Computed values

At the r2SCAN level, MgNb3O6 in P-62m shows a magnetic moment per atom of 0.0 μ_B/atom.
According to r2SCAN, Sc12V8C19 in R3m has a B0 of 185 GPa.
According to r2SCAN+U+rVV10, Cu5O5N in P-1 has a ΔHf of -0.6 eV per atom.
According to r2SCAN+U, Pb4Fe3O8Cl in P4/mbm has a magnetic moment per atom of 0.0 μ_B/atom.
According to r2SCAN, the (0001) surface of Ti3NbO6 in R3 has a surface energy σ of 1.4 J m⁻².
According to r2SCAN, HfIrZn(1 3 0) surface in Cmcm has a surface energy σ of 1.8 J m⁻².
At the r2SCAN level, Ta3Sn in P4/nmm shows a magnetic moment per atom of 0.0 μ_B/atom.
According to r2SCAN+U, MnTi2O6 in Pnnm has a crystal density of 4.52 g/cm^3 and a formation energy with respect to competing phases of 10 meV per atom.